Relaxed structures from a DFT study of a free-standing (100) film of 6 cation layers cut from polar orthorhombic (Pca21) Hf0.5Zr0.5O2; polar axis c, Hf and Zr in alternate planes, 1×2 cell, bare, doped with 2 Ga for Hf and 1 O vacancy per 51 Å² cell

They can include metastable forms, forms that only their symmetry keeps from distorting, and reference structures, such as a clean host or a free molecule. Many lattices were held, and may come from another functional. Learned potentials proposed many of the starting structures, and made any amorphous part.

A film (2 Ga, 10 Hf, 47 O and 12 Zr atoms), relaxed in r2SCAN+rVV10:
71
Lattice="5.0387 0 0 0 10.1229 0 0 0 29.3" pbc="T T F"
O 2.49 2.363 6.99
O 2.489 7.423 6.996
O 5.032 0.015 7.148
O 5.033 5.078 7.152
Zr 1.291 3.671 7.889
Zr 1.288 8.733 7.89
Hf 3.733 1.193 8.103
Hf 3.735 6.254 8.109
O 4.838 2.733 8.772
O 4.836 7.798 8.776
O 2.417 4.93 9.03
O 2.414 9.992 9.028
O 2.429 2.391 9.59
O 2.429 7.453 9.6
O 4.808 0.286 9.871
O 4.811 5.348 9.876
Zr 3.739 3.673 10.516
Zr 3.738 8.735 10.519
Hf 1.334 1.148 10.804
Hf 1.337 6.207 10.813
O 0.319 2.859 11.402
O 0.31 7.913 11.41
O 2.682 4.938 11.802
O 2.675 10 11.799
O 2.69 2.395 12.17
O 2.683 7.454 12.189
O 0.292 0.349 12.538
O 0.299 5.415 12.55
Zr 1.342 3.656 13.158
Zr 1.327 8.718 13.161
Hf 3.694 1.116 13.455
Hf 3.711 6.188 13.471
O 4.732 2.861 14.026
O 4.722 7.937 14.047
O 2.371 4.926 14.48
O 2.353 9.988 14.477
O 2.368 2.37 14.788
O 2.361 7.446 14.817
O 4.739 0.354 15.18
O 4.763 5.398 15.187
Zr 3.754 3.622 15.789
Zr 3.711 8.725 15.811
Hf 1.328 1.12 16.106
Hf 1.361 6.151 16.098
O 0.368 2.874 16.674
O 0.271 7.852 16.7
O 2.735 4.928 17.096
O 2.637 9.969 17.108
O 2.737 2.371 17.449
O 2.658 7.425 17.49
O 0.217 0.245 17.777
O 0.354 5.368 17.837
Zr 1.271 8.677 18.431
Zr 1.461 3.682 18.487
Hf 3.744 6.122 18.708
Hf 3.673 1.051 18.754
O 5 2.609 19.338
O 4.702 7.807 19.433
O 2.244 10.006 19.649
O 2.697 4.76 19.71
O 2.562 2.378 20.172
O 2.172 7.462 20.278
O 4.978 5.27 20.432
O 4.627 0.216 20.495
Ga 4.025 3.63 20.716
Ga 0.554 6.885 20.99
Zr 1.104 1.353 21.223
Zr 3.324 8.961 21.276
O 4.984 2.732 22.013
O 4.651 7.82 22.205
O 2.161 0.053 22.31

A film (2 Ga, 10 Hf, 47 O and 12 Zr atoms), relaxed in r2SCAN+rVV10:
71
Lattice="5.0387 0 0 0 10.1229 0 0 0 29.3" pbc="T T F"
O 2.481 2.428 7.01
O 2.49 7.494 7.017
O 5.023 0.076 7.161
O 5.029 5.143 7.161
Zr 1.284 3.739 7.907
Zr 1.285 8.803 7.907
Hf 3.727 1.257 8.119
Hf 3.735 6.32 8.124
O 4.834 2.794 8.787
O 4.845 7.855 8.799
O 2.417 4.997 9.042
O 2.409 10.059 9.047
O 2.425 2.457 9.613
O 2.439 7.517 9.625
O 4.808 0.343 9.879
O 4.819 5.4 9.88
Zr 3.735 3.738 10.533
Zr 3.747 8.797 10.542
Hf 1.33 1.206 10.819
Hf 1.338 6.267 10.823
O 0.3 2.903 11.425
O 0.308 7.961 11.436
O 2.677 5 11.811
O 2.672 10.06 11.814
O 2.668 2.455 12.2
O 2.685 7.515 12.22
O 0.28 0.385 12.539
O 0.291 5.459 12.545
Zr 1.318 3.715 13.177
Zr 1.335 8.776 13.188
Hf 3.687 1.165 13.46
Hf 3.72 6.244 13.49
O 4.735 2.881 14.055
O 4.753 7.969 14.088
O 2.387 4.972 14.482
O 2.36 10.037 14.497
O 2.356 2.421 14.828
O 2.405 7.491 14.868
O 4.748 0.378 15.153
O 4.8 5.393 15.162
Zr 3.736 3.674 15.821
Zr 3.769 8.781 15.856
Hf 1.298 1.174 16.108
Hf 1.385 6.157 16.099
O 0.302 2.856 16.726
O 0.296 7.817 16.715
O 2.725 4.943 17.106
O 2.565 10.007 17.121
O 2.652 2.376 17.519
O 2.754 7.481 17.545
O 0.035 0.14 17.706
O 0.314 5.3 17.76
Zr 1.3 8.765 18.378
Zr 1.32 3.673 18.527
Hf 3.824 6.167 18.732
Hf 3.519 0.995 18.817
O 4.905 2.428 19.357
O 0.258 7.464 19.485
O 2.566 4.911 19.645
O 1.961 10.121 19.733
O 2.383 2.397 20.204
O 0.032 4.962 20.368
O 2.907 7.402 20.365
O 4.491 10.103 20.491
Ga 0.836 1.327 20.726
Ga 4.397 8.34 20.999
Zr 3.759 3.617 21.202
Zr 1.518 6.121 21.255
O 5.032 2.359 22.013
O 0.387 7.459 22.191
O 2.628 4.861 22.29

A film (2 Ga, 10 Hf, 47 O and 12 Zr atoms), relaxed in r2SCAN+rVV10:
71
Lattice="5.0387 0 0 0 10.1229 0 0 0 29.4" pbc="T T F"
O 4.081 0.129 7.013
O 4.08 5.182 7.013
O 1.785 2.669 7.249
O 1.784 7.73 7.237
Zr 0.281 3.903 7.901
Zr 0.284 8.968 7.895
Hf 2.944 1.334 8.179
Hf 2.941 6.396 8.169
O 1.491 0.098 8.777
O 1.491 5.157 8.777
O 4.474 2.448 9.087
O 4.47 7.51 9.071
O 4.109 4.978 9.634
O 4.11 10.04 9.628
O 2.087 2.24 10.007
O 2.081 7.304 9.988
Hf 0.525 1.031 10.546
Hf 0.531 6.09 10.542
Zr 3.307 3.553 10.906
Zr 3.305 8.612 10.888
O 1.782 4.81 11.437
O 1.777 9.866 11.424
O 4.857 7.542 11.842
O 4.864 2.479 11.867
O 4.439 5.052 12.263
O 4.433 10.121 12.26
O 2.485 2.721 12.731
O 2.473 7.768 12.699
Zr 0.92 3.963 13.229
Zr 0.925 9.027 13.21
Hf 3.736 1.429 13.614
Hf 3.721 6.483 13.594
O 2.182 0.201 14.11
O 2.182 5.242 14.127
O 0.206 7.554 14.535
O 0.224 2.502 14.586
O 4.821 5.024 14.937
O 4.833 10.09 14.908
O 2.881 2.26 15.425
O 2.851 7.329 15.36
Hf 1.311 1.038 15.891
Hf 1.31 6.096 15.894
Zr 4.103 8.628 16.234
Zr 4.112 3.576 16.312
O 2.568 4.831 16.84
O 2.562 9.873 16.778
O 0.605 7.582 17.159
O 0.649 2.495 17.259
O 0.191 0.016 17.609
O 0.183 5.069 17.625
O 3.259 7.76 18.004
O 3.348 2.764 18.153
Zr 1.702 8.975 18.544
Zr 1.686 3.949 18.626
Hf 4.634 1.46 18.984
Hf 4.469 6.5 18.959
O 3.054 0.182 19.449
O 3.019 5.127 19.617
O 1.076 7.388 19.647
O 1.168 2.389 19.858
O 0.479 5 20.4
O 0.617 9.961 20.368
O 3.613 7.438 20.697
O 3.758 2.361 20.862
Zr 2.301 0.929 21.117
Ga 3.977 4.179 21.074
Zr 1.929 6.406 21.365
Ga 4.664 8.728 21.553
O 3.404 9.903 22.205
O 2.96 4.984 22.324
O 0.89 7.705 22.387

A film (2 Ga, 10 Hf, 47 O and 12 Zr atoms), relaxed in r2SCAN+rVV10:
71
Lattice="5.0387 0 0 0 10.1229 0 0 0 29.2" pbc="T T F"
O 2.617 2.339 7.017
O 2.623 7.413 6.992
O 0.108 5.023 7.09
O 0.111 10.09 7.128
Zr 1.399 3.658 7.887
Zr 1.413 8.715 7.894
Hf 3.868 1.157 8.101
Hf 3.871 6.217 8.068
O 5.006 2.655 8.806
O 5.011 7.708 8.796
O 2.563 4.903 8.983
O 2.565 9.958 9.018
O 2.595 2.349 9.641
O 2.593 7.415 9.602
O 4.99 0.181 9.823
O 4.991 5.229 9.771
Zr 3.91 3.635 10.544
Zr 3.894 8.695 10.537
Hf 1.454 6.15 10.738
Hf 1.463 1.088 10.791
O 0.405 7.764 11.45
O 0.401 2.692 11.473
O 2.755 4.896 11.721
O 2.771 9.956 11.773
O 2.836 2.368 12.233
O 2.835 7.429 12.178
O 0.3 5.178 12.391
O 0.312 0.133 12.481
Zr 1.472 3.622 13.158
Zr 1.484 8.664 13.153
Hf 3.866 6.136 13.399
Hf 3.853 1.07 13.479
O 0.178 7.491 14.139
O 0.19 2.438 14.195
O 2.412 5.038 14.359
O 2.356 10.091 14.443
O 2.672 2.474 14.834
O 2.644 7.54 14.8
O 4.824 5.14 15.052
O 4.74 0.136 15.207
Hf 1.245 1.37 15.812
Hf 1.217 6.418 15.783
Zr 3.567 3.916 16.058
Zr 3.465 8.95 16.122
O 4.995 7.676 16.797
O 4.946 2.49 16.892
O 1.933 4.799 16.854
O 1.817 9.92 17.019
O 2.399 7.385 17.437
O 2.387 2.374 17.526
O 4.498 4.901 17.741
O 4.218 9.854 17.928
Ga 3.876 1.507 18.188
Zr 0.904 8.642 18.446
Ga 3.5 6.275 18.49
Zr 1.06 3.82 18.595
O 4.705 7.318 19.449
O 4.805 2.319 19.537
O 2.3 5.251 19.453
O 2.166 7.871 20.117
O 2.16 2.718 20.248
O 0.258 9.823 20.205
O 0.007 4.795 20.382
Hf 1.158 6.299 21.04
Zr 3.784 8.734 21.028
Hf 0.976 1.36 21.091
Zr 3.595 3.764 21.236
O 2.616 0.188 21.578
O 2.447 5.181 22.089
O 4.913 7.494 22.077
O 4.806 2.466 22.208

A film (2 Ga, 10 Hf, 47 O and 12 Zr atoms), relaxed in r2SCAN+rVV10:
71
Lattice="5.0387 0 0 0 10.1229 0 0 0 29.2" pbc="T T F"
O 2.478 2.443 7.034
O 2.481 7.51 6.995
O 5.008 5.133 7.116
O 5.012 0.081 7.157
Zr 1.26 3.759 7.902
Zr 1.277 8.812 7.902
Hf 3.727 1.265 8.126
Hf 3.727 6.323 8.086
O 4.851 2.779 8.82
O 4.854 7.831 8.799
O 2.412 5.011 9.002
O 2.419 10.064 9.03
O 2.427 7.533 9.596
O 2.438 2.458 9.658
O 4.828 5.36 9.811
O 4.835 0.317 9.873
Zr 3.751 3.744 10.546
Zr 3.719 8.813 10.535
Hf 1.32 1.209 10.841
Hf 1.31 6.275 10.763
O 0.271 2.861 11.494
O 0.224 7.9 11.466
O 2.645 5.022 11.738
O 2.658 10.074 11.795
O 2.619 7.531 12.178
O 2.686 2.485 12.275
O 0.24 5.396 12.448
O 0.253 0.341 12.546
Zr 1.324 3.754 13.19
Zr 1.28 8.75 13.209
Hf 3.716 6.293 13.391
Hf 3.718 1.168 13.503
O 4.701 7.939 14.128
O 4.967 2.707 14.245
O 2.468 4.998 14.396
O 2.335 10.068 14.428
O 2.3 7.484 14.822
O 2.518 2.442 14.911
O 4.868 5.301 14.969
O 4.69 0.267 15.231
Zr 3.839 3.801 15.855
Hf 1.315 1.193 15.954
Hf 1.333 6.133 16.039
Zr 3.633 8.765 15.963
O 0.087 7.577 16.785
O 5.003 2.434 16.943
O 2.242 4.525 16.895
O 1.977 9.692 16.944
O 2.551 7.199 17.468
O 4.878 4.959 17.567
O 2.358 2.035 17.701
O 4.403 9.749 17.828
Ga 3.977 1.356 18.22
Zr 1.039 8.537 18.42
Ga 3.717 6.117 18.467
Zr 1.239 3.65 18.615
O 4.865 7.202 19.447
O 2.561 5.058 19.451
O 4.905 2.211 19.551
O 2.316 7.755 20.104
O 0.366 9.718 20.175
O 2.267 2.617 20.322
O 0.187 4.682 20.319
Hf 1.314 6.197 21.012
Zr 3.924 8.606 21.025
Hf 1.088 1.242 21.109
Zr 3.738 3.688 21.212
O 2.733 0.049 21.571
O 2.608 5.108 22.079
O 0.039 7.37 22.066
O 4.924 2.373 22.205

A film (2 Ga, 10 Hf, 47 O and 12 Zr atoms), relaxed in r2SCAN+rVV10:
71
Lattice="5.0387 0 0 0 10.1229 0 0 0 29.2" pbc="T T F"
O 2.492 2.472 7.038
O 2.495 7.54 6.996
O 5.019 5.158 7.107
O 5.025 0.106 7.155
Zr 1.27 3.79 7.901
Zr 1.29 8.841 7.904
Hf 3.742 1.291 8.126
Hf 3.741 6.349 8.081
O 4.873 2.798 8.822
O 4.873 7.85 8.799
O 2.428 5.037 8.999
O 2.437 10.089 9.031
O 2.446 7.557 9.597
O 2.463 2.479 9.666
O 4.85 5.375 9.799
O 4.859 0.331 9.867
Zr 3.774 3.767 10.549
Zr 3.74 8.834 10.536
Hf 1.34 1.227 10.839
Hf 1.327 6.294 10.757
O 0.284 2.871 11.496
O 0.237 7.911 11.467
O 2.656 5.04 11.735
O 2.677 10.092 11.794
O 2.634 7.547 12.179
O 2.701 2.503 12.283
O 0.246 5.401 12.433
O 0.269 0.35 12.539
Zr 1.335 3.773 13.189
Zr 1.296 8.765 13.209
Hf 3.732 6.306 13.387
Hf 3.737 1.181 13.502
O 4.722 7.944 14.128
O 4.994 2.712 14.247
O 2.493 5.006 14.394
O 2.357 10.078 14.427
O 2.321 7.492 14.822
O 2.547 2.447 14.921
O 4.898 5.304 14.957
O 4.716 0.271 15.223
Zr 3.863 3.812 15.852
Hf 1.335 1.201 15.955
Hf 1.354 6.14 16.038
Zr 3.655 8.773 15.959
O 0.108 7.584 16.783
O 5.022 2.442 16.942
O 2.265 4.531 16.894
O 2.001 9.698 16.941
O 2.573 7.206 17.466
O 4.902 4.97 17.561
O 2.373 2.036 17.71
O 4.429 9.761 17.82
Ga 3.999 1.365 18.218
Zr 1.059 8.546 18.417
Ga 3.739 6.125 18.465
Zr 1.261 3.658 18.615
O 2.583 5.067 19.449
O 4.884 7.212 19.445
O 4.923 2.222 19.551
O 2.335 7.766 20.102
O 0.382 9.729 20.172
O 2.284 2.629 20.325
O 0.207 4.693 20.316
Hf 1.332 6.208 21.01
Zr 3.942 8.616 21.024
Hf 1.105 1.252 21.108
Zr 3.757 3.7 21.211
O 2.75 0.058 21.57
O 2.628 5.121 22.077
O 0.058 7.38 22.064
O 4.941 2.383 22.204

A film (2 Ga, 10 Hf, 47 O and 12 Zr atoms), relaxed in r2SCAN+rVV10:
71
Lattice="5.0387 0 0 0 10.1229 0 0 0 29.1" pbc="T T F"
O 2.432 2.403 6.978
O 2.436 7.462 6.998
O 4.968 0.044 7.114
O 4.972 5.111 7.148
Zr 1.227 3.703 7.883
Zr 1.221 8.775 7.875
Hf 3.677 1.225 8.078
Hf 3.677 6.291 8.105
O 4.783 2.754 8.785
O 4.795 7.818 8.793
O 2.37 4.959 8.999
O 2.369 10.022 8.981
O 2.356 2.429 9.582
O 2.38 7.48 9.616
O 4.766 0.294 9.822
O 4.766 5.366 9.881
Zr 3.65 3.72 10.511
Zr 3.69 8.777 10.514
Hf 1.241 1.2 10.783
Hf 1.261 6.26 10.82
O 0.185 2.861 11.456
O 0.239 7.936 11.453
O 2.589 10.057 11.727
O 2.583 4.981 11.763
O 2.577 2.453 12.168
O 2.658 7.515 12.213
O 0.181 0.352 12.488
O 0.211 5.434 12.586
Zr 1.249 3.701 13.175
Zr 1.309 8.803 13.165
Hf 3.644 1.213 13.415
Hf 3.676 6.275 13.499
O 4.623 2.939 14.119
O 4.874 7.841 14.192
O 2.309 0 14.375
O 2.294 5.041 14.396
O 2.22 2.476 14.813
O 2.444 7.582 14.806
O 4.697 0.368 15.079
O 4.59 5.428 15.426
Zr 3.569 3.679 15.877
Hf 1.313 6.337 15.941
Zr 3.772 8.829 15.914
Hf 1.205 1.17 16.084
O 0.205 7.775 16.833
O 0.141 2.838 16.86
O 1.982 4.735 16.93
O 2.271 9.787 16.895
O 2.645 2.205 17.476
O 2.636 7.337 17.479
O 4.946 0.058 17.599
Zr 1.238 8.779 18.488
Ga 3.775 1.134 18.568
Zr 1.416 3.53 18.577
Ga 3.566 6.451 18.798
O 3.165 4.707 19.134
O 0.011 2.181 19.438
O 0.132 7.14 19.356
O 2.678 10.044 19.473
O 2.453 2.513 20.204
O 0.51 4.654 20.201
O 2.53 7.49 20.166
O 0.241 9.708 20.289
Zr 3.907 3.689 21.001
Hf 1.26 1.147 21.068
Hf 1.21 6.279 21.107
Zr 3.738 8.831 21.187
O 2.738 5.109 21.837
O 0.008 2.337 22.04
O 4.98 7.445 22.069
O 2.554 10.086 22.122

A film (2 Ga, 10 Hf, 47 O and 12 Zr atoms), relaxed in r2SCAN+rVV10:
71
Lattice="5.0387 0 0 0 10.1229 0 0 0 29.3" pbc="T T F"
O 4.829 0.762 7.016
O 4.825 5.819 6.997
O 2.312 3.089 7.214
O 2.311 8.159 7.194
Zr 1.067 4.576 7.879
Zr 1.074 9.636 7.887
Hf 3.616 6.98 8.141
Hf 3.618 1.914 8.162
O 4.869 3.353 8.767
O 4.866 8.414 8.756
O 2.498 0.4 9.071
O 2.495 5.463 9.056
O 5.034 0.737 9.648
O 5.028 5.801 9.622
O 2.672 7.855 9.929
O 2.682 2.783 9.966
Zr 3.93 4.317 10.534
Zr 3.921 9.376 10.539
Hf 1.42 1.539 10.901
Hf 1.416 6.61 10.867
O 0.162 8.118 11.432
O 0.162 3.05 11.451
O 2.494 0.026 11.849
O 2.484 5.087 11.829
O 4.998 5.475 12.244
O 5.003 0.412 12.282
O 2.316 7.494 12.607
O 2.313 2.417 12.674
Zr 1.03 3.943 13.205
Zr 1.033 8.993 13.216
Hf 3.545 6.216 13.547
Hf 3.566 1.146 13.6
O 4.801 7.726 14.128
O 4.848 2.652 14.181
O 2.494 4.689 14.51
O 2.471 9.768 14.537
O 4.998 0.014 14.939
O 5 5.102 14.9
O 2.614 7.102 15.239
O 2.697 2.001 15.373
Zr 3.931 3.585 15.895
Zr 3.884 8.59 15.898
Hf 1.416 5.812 16.226
Hf 1.408 0.748 16.257
O 0.142 7.338 16.866
O 0.05 2.218 16.977
O 2.336 4.171 17.047
O 2.357 9.306 17.136
O 4.958 4.736 17.618
O 4.91 9.781 17.572
O 2.418 6.745 17.817
O 2.315 1.6 18.066
Ga 4.069 1.153 18.27
Zr 1.121 8.234 18.523
Ga 3.782 5.79 18.626
Zr 1.309 3.374 18.764
O 4.848 6.995 19.549
O 4.904 2.015 19.648
O 2.67 4.717 19.641
O 0.265 9.499 20.189
O 2.308 7.516 20.286
O 0.221 4.464 20.419
O 2.245 2.402 20.544
Hf 1.063 0.983 21.199
Hf 1.336 5.951 21.17
Zr 3.924 8.357 21.159
Zr 3.744 3.473 21.339
O 2.675 9.896 21.682
O 2.631 4.893 22.246
O 0.052 7.122 22.194
O 4.903 2.098 22.303

A film (2 Ga, 10 Hf, 47 O and 12 Zr atoms), relaxed in r2SCAN+rVV10:
71
Lattice="5.0387 0 0 0 10.1229 0 0 0 29.2" pbc="T T F"
O 4.832 0.049 7.012
O 4.906 5.067 7.04
O 2.248 7.564 7.113
O 2.364 2.622 7.322
Hf 3.633 6.318 7.932
Zr 1.033 8.879 8.03
Hf 3.65 1.228 8.054
Zr 1.078 3.893 8.164
O 4.594 7.766 8.816
O 2.161 0.23 8.97
O 4.752 2.61 9.001
O 2.405 5.214 9.046
O 4.699 0.068 9.627
O 4.95 5.183 9.635
O 2.022 7.872 9.778
O 2.064 2.843 10.193
Hf 0.986 1.192 10.662
Zr 3.749 3.898 10.671
Zr 3.538 8.866 10.704
Hf 1.183 6.319 10.785
O 4.605 7.346 11.474
O 4.562 2.3 11.647
O 2.574 0.383 11.688
O 2.601 5.202 11.722
O 0.081 9.948 12.212
O 0.046 4.992 12.264
O 2.235 7.69 12.311
Zr 3.659 6.384 13.248
Zr 3.85 1.101 13.332
Ga 1.183 8.866 13.293
Ga 0.924 4.148 13.628
O 0.065 2.623 14.13
O 4.921 7.81 14.07
O 2.376 9.87 14.32
O 2.457 4.825 14.356
O 2.668 2.228 14.723
O 4.855 0.189 14.943
O 2.624 7.272 14.913
O 4.944 5.217 14.959
Zr 3.789 3.582 15.75
Zr 3.807 8.677 15.755
Hf 1.393 1.092 15.885
Hf 1.415 6.138 16.068
O 0.366 2.738 16.657
O 0.315 7.757 16.693
O 2.692 9.981 16.94
O 2.77 4.9 17.001
O 2.743 2.35 17.391
O 2.693 7.41 17.535
O 0.258 0.17 17.571
O 0.308 5.229 17.695
Zr 1.369 3.584 18.397
Zr 1.318 8.713 18.398
Hf 3.787 1.04 18.584
Hf 3.794 6.102 18.674
O 4.923 2.589 19.312
O 4.988 7.615 19.373
O 2.485 4.844 19.592
O 2.542 9.892 19.551
O 2.518 2.278 20.132
O 5.018 10.095 20.23
O 2.6 7.31 20.269
O 4.942 5.067 20.357
Zr 3.834 3.562 21.119
Zr 3.889 8.635 21.133
Hf 1.397 0.985 21.178
Hf 1.393 6.043 21.235
O 0.108 2.321 21.999
O 0.159 7.441 22.061
O 2.619 9.89 22.148
O 2.56 4.751 22.188

A film (2 Ga, 10 Hf, 47 O and 12 Zr atoms), relaxed in r2SCAN+rVV10:
71
Lattice="5.0387 0 0 0 10.1229 0 0 0 29.4" pbc="T T F"
O 4.874 0.861 7.015
O 4.825 5.849 7.064
O 2.292 8.194 7.122
O 2.477 3.307 7.322
Zr 1.054 9.639 7.864
Zr 1.111 4.675 7.975
Hf 3.591 7.063 8.133
Hf 3.713 2.008 8.2
O 4.807 8.477 8.76
O 2.367 0.64 8.929
O 0.112 3.275 8.985
O 2.512 5.583 9.124
O 4.888 0.733 9.628
O 0.009 5.872 9.672
O 2.523 8.066 9.824
O 2.921 2.823 10.161
Hf 1.265 1.747 10.618
Zr 3.753 9.487 10.641
Zr 4.06 4.437 10.692
Hf 1.417 6.774 10.9
O 0.107 8.288 11.417
O 0.562 3.321 11.614
O 2.178 0.337 11.666
O 2.622 5.343 11.803
O 4.686 0.58 12.325
O 0.049 5.668 12.344
O 2.372 7.817 12.511
Zr 1.006 9.287 13.155
Ga 0.84 4.229 13.311
Zr 3.482 6.412 13.528
Ga 3.812 1.294 13.854
O 4.674 2.996 14.002
O 4.798 7.959 14.073
O 2.205 4.89 14.414
O 2.53 9.985 14.445
O 0.012 0.245 14.925
O 4.752 5.37 15.019
O 2.603 2.241 15.077
O 2.57 7.31 15.25
Zr 3.827 3.735 15.834
Zr 3.884 8.799 15.81
Hf 1.453 0.996 16.182
Hf 1.306 6.037 16.184
O 0.166 2.524 16.686
O 0.082 7.563 16.783
O 2.433 4.58 17.121
O 2.493 9.621 17.145
O 4.963 4.918 17.629
O 5.01 10.015 17.588
O 2.384 1.955 17.847
O 2.262 6.96 17.919
Zr 1.019 3.384 18.51
Zr 0.999 8.447 18.535
Hf 3.551 0.638 18.844
Hf 3.519 5.72 18.854
O 4.809 2.133 19.444
O 4.766 7.212 19.477
O 2.386 4.289 19.761
O 2.39 9.352 19.763
O 4.912 9.626 20.35
O 4.911 4.562 20.366
O 2.554 1.655 20.549
O 2.546 6.709 20.602
Zr 3.813 3.043 21.288
Zr 3.813 8.101 21.306
Hf 1.332 0.404 21.428
Hf 1.322 5.452 21.456
O 0.089 1.826 22.183
O 0.084 6.883 22.207
O 2.545 4.201 22.385
O 2.546 9.291 22.382

A film (2 Ga, 10 Hf, 47 O and 12 Zr atoms), relaxed in r2SCAN+rVV10:
71
Lattice="5.0387 0 0 0 10.1229 0 0 0 29.2" pbc="T T F"
O 2.526 2.317 7.032
O 2.433 7.238 7.005
O 5.027 10.021 7.113
O 4.979 4.908 7.249
Zr 1.246 8.587 7.885
Zr 1.288 3.546 7.979
Hf 3.756 1.074 8.096
Hf 3.68 6.121 8.16
O 4.762 7.671 8.791
O 4.907 2.541 8.92
O 2.429 9.876 8.907
O 2.371 4.824 9.166
O 2.455 2.291 9.616
O 2.298 7.369 9.578
O 4.84 0.074 9.815
O 4.773 5.234 9.958
Zr 3.648 8.628 10.489
Zr 3.69 3.585 10.61
Hf 1.259 1.074 10.758
Hf 1.319 6.093 10.891
O 0.285 2.761 11.529
O 0.05 7.613 11.608
O 2.567 9.936 11.635
O 2.73 4.889 11.968
O 2.565 7.477 12.055
O 2.685 2.327 12.182
O 0.222 0.268 12.463
O 0.386 5.276 12.622
Zr 1.285 3.519 13.176
Zr 1.333 8.72 13.19
Hf 3.867 6.454 13.309
Hf 3.766 1.124 13.522
O 4.708 2.881 14.185
O 4.717 8.026 14.204
O 2.638 9.766 14.287
O 2.16 7.054 14.495
O 2.312 2.391 14.794
O 4.443 5.43 15.002
O 4.945 0.387 15.095
Ga 1.006 6.283 15.75
Ga 1.244 1.34 15.973
Zr 3.747 3.726 15.982
Zr 3.828 8.97 16.004
O 1.923 4.754 16.254
O 2.29 0.065 16.78
O 0.104 2.438 16.95
O 0.176 7.505 16.866
O 2.756 7.752 17.415
O 2.713 2.705 17.599
O 4.587 4.9 17.556
O 4.756 9.936 17.684
Zr 1.225 3.946 18.297
Zr 1.407 8.963 18.378
Hf 3.933 6.548 18.552
Hf 3.919 1.424 18.659
O 2.275 5.458 19.09
O 2.386 0.275 19.396
O 0.208 7.751 19.515
O 0.256 2.66 19.553
O 2.75 7.731 20.136
O 4.952 5.256 20.165
O 4.962 0.238 20.338
O 2.835 2.591 20.317
Hf 1.4 6.42 20.951
Hf 1.452 1.329 21.115
Zr 3.985 8.886 21.248
Zr 4.065 3.814 21.262
O 2.608 5.131 21.878
O 0.229 7.613 22.101
O 2.593 10.119 22.076
O 0.308 2.616 22.195

A film (2 Ga, 10 Hf, 47 O and 12 Zr atoms), relaxed in r2SCAN+rVV10:
71
Lattice="5.0387 0 0 0 10.1229 0 0 0 29.2" pbc="T T F"
O 0.187 0.164 6.989
O 0.123 5.187 7.072
O 2.551 7.626 7.1
O 2.558 2.629 7.287
Hf 3.981 1.328 7.984
Hf 3.909 6.419 7.993
Zr 1.383 8.977 8.011
Zr 1.336 3.949 8.154
O 4.886 7.925 8.815
O 2.699 0.143 8.911
O 4.875 2.824 8.953
O 2.656 5.263 9.064
O 0.128 0.25 9.637
O 0.122 5.331 9.664
O 2.333 7.871 9.773
O 2.225 2.941 10.065
Zr 3.863 9.027 10.53
Zr 3.896 4.031 10.61
Hf 1.396 6.431 10.825
Hf 1.228 1.419 10.894
O 4.772 7.441 11.49
O 2.689 0.197 11.632
O 4.606 2.396 11.597
O 2.755 5.254 11.792
O 0.125 10.099 12.241
O 0.21 5.051 12.317
O 2.3 7.698 12.385
O 1.961 2.297 12.857
Zr 3.763 1.242 13.2
Zr 3.847 6.486 13.177
Ga 1.27 8.989 13.198
Ga 1.052 3.807 13.397
O 4.934 8.049 14.044
O 4.478 2.96 14.13
O 2.286 10.061 14.419
O 2.171 4.569 14.699
O 2.635 7.263 14.908
O 4.701 0.41 15.007
O 4.756 5.55 14.994
Zr 3.81 8.729 15.671
Zr 3.928 3.943 15.849
Hf 1.398 6.153 16.031
Hf 1.296 0.949 16.055
O 0.424 2.728 16.528
O 0.273 7.815 16.684
O 2.668 9.86 17.049
O 2.606 4.886 17.158
O 2.722 2.256 17.255
O 0.242 0.173 17.631
O 0.086 5.081 17.584
O 2.578 7.311 17.591
Zr 1.318 3.495 18.316
Zr 1.252 8.595 18.438
Hf 3.672 0.972 18.593
Hf 3.657 6.006 18.724
O 4.783 2.596 19.216
O 4.862 7.546 19.371
O 2.296 4.779 19.641
O 2.43 9.828 19.602
O 2.4 2.201 20.055
O 4.9 10.046 20.246
O 2.471 7.247 20.309
O 4.773 5.044 20.39
Zr 3.704 3.498 21.093
Hf 1.312 0.905 21.166
Zr 3.78 8.574 21.151
Hf 1.275 5.955 21.265
O 0.007 2.271 21.935
O 0.05 7.384 22.074
O 2.439 4.652 22.211
O 2.524 9.84 22.179

A film (2 Ga, 10 Hf, 47 O and 12 Zr atoms), relaxed in r2SCAN+rVV10:
71
Lattice="5.0387 0 0 0 10.1229 0 0 0 29.2" pbc="T T F"
O 4.864 5.324 6.981
O 2.342 7.716 7.034
O 4.899 0.315 7.123
O 2.422 2.687 7.343
Zr 1.101 4.117 7.936
Zr 1.128 9.101 7.901
Hf 3.624 6.535 8.025
Hf 3.694 1.457 8.286
O 4.829 7.944 8.74
O 5.028 2.838 8.933
O 2.531 5.079 9.031
O 2.389 0.052 9.078
O 0.003 5.394 9.611
O 2.526 7.543 9.671
O 4.9 0.241 9.762
O 2.844 2.338 10.181
Zr 3.978 3.966 10.643
Zr 3.811 8.812 10.596
Hf 1.304 1.16 10.796
Hf 1.43 6.251 10.801
O 0.384 7.936 11.377
O 0.379 2.798 11.561
O 2.344 4.633 11.682
O 2.769 0.036 11.841
O 2.701 7.315 12.244
O 4.914 5.362 12.289
O 0.354 0.26 12.455
Ga 1.03 4.065 13.106
Zr 1.377 8.659 13.201
Zr 3.893 1.1 13.55
Ga 3.703 6.269 13.557
O 4.818 2.923 13.977
O 4.755 7.908 13.996
O 2.242 4.93 14.314
O 2.438 9.951 14.469
O 2.524 2.298 14.738
O 2.381 7.43 14.806
O 4.868 0.278 15.108
O 4.681 5.448 15.06
Zr 3.734 3.679 15.677
Zr 3.736 8.65 15.788
Hf 1.323 6.125 15.997
Hf 1.448 1.123 16.057
O 0.323 2.819 16.586
O 0.34 7.872 16.644
O 2.661 4.903 16.995
O 2.759 9.976 17.06
O 2.68 2.345 17.44
O 2.694 7.413 17.437
O 0.331 0.279 17.74
O 0.245 5.305 17.691
Zr 1.303 3.63 18.367
Zr 1.324 8.689 18.412
Hf 3.75 1.06 18.677
Hf 3.722 6.123 18.666
O 4.837 2.692 19.306
O 4.849 7.731 19.317
O 2.405 4.871 19.593
O 2.444 9.927 19.629
O 2.472 2.297 20.194
O 2.469 7.366 20.191
O 4.885 0.081 20.364
O 4.854 5.155 20.354
Zr 3.779 3.617 21.127
Zr 3.782 8.681 21.139
Hf 1.344 1.019 21.25
Hf 1.325 6.083 21.231
O 0.073 2.42 22.021
O 0.076 7.481 22.031
O 2.51 4.825 22.193
O 2.529 9.888 22.219
